Simulation summary

Q: What does DFT (LDA) give for the (010) surface of RhNi3Si2 (space group Pmc21) (20.7 Å film)?
A: The work function is 4.82 eV.